With HSE06, we obtain for Al substituting for Ge in BaAuGe [P213] (1 in 8) a substitution energy E<sub>sub</sub> of 0.1 eV.